We ran LDA on ordered Ba0.5Ca0.5IrGe3 (space group Amm2, No. 38) (at 12 GPa) and found that its density of states within about 0.2 eV of the Fermi energy is 0.332 states/eV per atom.

When ordered Ga0.5In0.5SbTe3 (space group Imm2, No. 44) is calculated with SG4, the density of states within about 0.2 eV of the Fermi energy is 0.442 states/eV per atom.

We ran GFN1-xTB (tight binding) on WSSe (space group C2/m) and found that its density of states within about 0.2 eV of the Fermi energy is 0.221 states/eV per atom.

When CaZnGa2Al (space group I-4m2, No. 119) is calculated with r²SCAN+SOC, the density of states within about 0.2 eV of the Fermi energy is 0.190 states/eV per atom.